DFT results

crystal	symmetry	system	method	remark	result
Pt2Te3	R-3c	-	DFT-r2SCAN	-	a-axis lattice constant 6.915 angstrom; cell parameter along the c axis 18.18 angstrom
LaPt4	I4/mmm	-	DFT-r2SCAN	-	ΔHf -0.57 eV atom⁻¹
Ti10Sn7	P-31m	V substituting for Ti (14-fold site), 1 in 20	DFT-r2SCAN	-	a-axis lattice constant 8.180 angstrom; cell parameter along the c axis 5.564 angstrom; mean dopant-site bond length (CN = 14) 3.035 angstrom; atomic volume change ΔΩ/Ω0 -0.675 %
TaVPt14	P4/mmm	neutral V-on-Pt antisite (site 1 of 5), 32-atom cell	DFT-r2SCAN	-	avg. 1NN radial relaxation around the defect (+ outward, − inward) -0.053 angstrom; maximum atomic displacement in the host lattice 0.060 angstrom
AlN6Sc4Y	P3m1	neutral yttrium vacancy (V_Y), 48-atom supercell	r²SCAN+D3(BJ)-ATM	doubtful: the moment doesn't fit the electron count, so bands are partly filled on this k-mesh	calculated largest eigenvalue gap in the neighborhood of the Fermi level 0.704 eV; calculated HOMO-LUMO energy gap ΔEHL 0.000 eV
CK2N2	C2/m	-	r²SCAN+D3(BJ)	-	calculated E_gap 3.98 eV
BaPdSn	P213	-	vdW-DF3-opt2	-	electronic DOS in a window of about ±0.4 eV centered on the Fermi energy 0.396 states/eV per atom
Pb6S5	C2/m	-	DFT (LDA)	doubtful: it includes the strain energy of another functional's geometry	ΔHf -0.46 eV atom⁻¹
As5Ga6P	R3	neutral antisite phosphorus on the gallium sublattice (P_Ga) (site 1 of 4), 24-atom supercell	r²SCANh	-	calculated largest eigenvalue gap in the neighborhood of the Fermi level 0.439 eV; calculated HOMO-LUMO energy gap ΔEHL 0.364 eV
CaLa2Pd	-	(100) film, about 11 Å thick (on the ordered crystal's own axes), with Sr for the outermost Ca	DFT-HSE06	-	work function φ 2.58 eV
ZnInGa	C2/m	(001) surface, 6.0 Å film	DFT-r2SCAN	doubtful: it includes the strain energy of another functional's geometry	surface energy per unit area 0.71 J m⁻²
CuO8Pd4	R3m	-	WC	-	magnetic moment per atom 0.00 μB per atom
Cd2InAl3O8	Cm	Ag substituting for Cd (site 2 of 2), 1 in 4	DFT-HSE06	-	calculated largest eigenvalue gap in the neighborhood of the Fermi level 1.405 eV; calculated HOMO-LUMO energy gap ΔEHL 1.405 eV; total spin magnetic moment of the cell 1 Bohr magnetons; maximum local spin moment 0.365 Bohr magnetons
AgCo2 (10-10) surface	P-3m1	film 4.5 angstroms in thickness	DFT-HSE06	-	calculated E_gap 0.00 eV
Ru6Ti5W (001) surface	Immm	film 12.9 angstroms in thickness	DFT-r2SCAN	-	surface energy per unit area 2.51 J m⁻²
GePPt5	P4/mmm	-	TASK	-	electronic DOS in a window of about ±0.4 eV centered on the Fermi energy 0.383 states/eV per atom